HSE06 on r2SCAN+rVV10 geometries run on (Mg, O)-codoped rock-salt GaN with 2.08% of the cations replaced by Mg and 2.08% of the anions by O, σ = 0, single SQS configuration, Ga47MgN47O (remark: the same calculation in r2SCAN+rVV10 missed its lab check) finished: total energy relative to the wurtzite structure = 916.1 meV per formula unit
LDA run on ZB ZnO containing 75% magnesium (cation basis), σ = 0, single SQS configuration, Mg36Zn12O48 (remark: not checked against measurements) finished: total energy relative to the wurtzite structure = 48.8 meV per formula unit
r2SCAN+rVV10 run on zinc blende AlN with Sc on 45.8% of the cation sites, stress-free, one quasi-random Al26Sc22N48 cell (remark: not checked against measurements) finished: total energy relative to the wurtzite structure = 129.2 meV per formula unit
r2SCAN run on Be-doped rocksalt ZnO with 4.17% of the cation sites substituted, σ = 0, single SQS configuration, Zn46Be2O48 (remark: the same calculation in r2SCAN+rVV10 missed its lab check) finished: total energy relative to the wurtzite structure = 241.2 meV per formula unit
HSE06 on r2SCAN+rVV10 geometries run on Li/Nb co-substituted GaN in the layered hexagonal phase, kept flat, with cation-site fractions of 8.33% and 8.33%, respectively, σ = 0, single SQS configuration, Ga40Li4Nb4N48 (remark: not checked against measurements) finished: total energy relative to the wurtzite structure = 267.0 meV per formula unit
HSE06 on r2SCAN+rVV10 geometries run on layered hexagonal phase of AlN with a lutetium cation fraction of 8.33%, constrained to stay flat, σ = 0, single SQS configuration, Al44Lu4N48 (remark: not checked against measurements) finished: total energy relative to the wurtzite structure = 201.1 meV per formula unit
HSE06 on r2SCAN+rVV10 geometries run on rock salt Al0.67Sc0.33N with Ga on 50% of the cation sites, stress-free, one quasi-random Ga24Sc16Al8N48 cell (remark: the same calculation in r2SCAN+rVV10 missed its lab check) finished: total energy relative to the wurtzite structure = 347.9 meV per formula unit
HSE06 on r2SCAN+rVV10 geometries run on zinc blende AlN with Zn on 4.17% of the cation sites and Ta on 2.08% of the cation sites, stress-free, one quasi-random Al45Zn2TaN48 cell (remark: not checked against measurements) finished: total energy relative to the wurtzite structure = 61.9 meV per formula unit
PBEsol run on Sc-doped rocksalt GaN with 50% of the cation sites substituted, σ = 0, single SQS configuration, Ga24Sc24N48 (remark: the same calculation in r2SCAN+rVV10 missed its lab check) finished: total energy relative to the wurtzite structure = 119.5 meV per formula unit
PBEsol run on layered hexagonal (held flat) Al0.75Sc0.25N with Be on 18.8% of the cation sites and compensating vacancies on 6.25% of the N sites, stress-free, one quasi-random Al27Sc12Be9N45 cell (remark: not checked against measurements) finished: total energy relative to the wurtzite structure = 52.0 meV per formula unit
PBEsol run on Mg/Ti co-doped zinc-blende Al0.67Sc0.33N (2.08% Mg and 2.08% Ti, as fractions of cation sites), σ = 0, single SQS configuration, Al30Sc16TiMgN48 (remark: not checked against measurements) finished: total energy relative to the wurtzite structure = 108.0 meV per formula unit
r2SCAN run on zinc blende AlN with Mg on 12.5% of the cation sites and Si on 12.5% of the cation sites, stress-free, one quasi-random Al36Mg6Si6N48 cell (remark: not checked against measurements) finished: total energy relative to the wurtzite structure = 8.5 meV per formula unit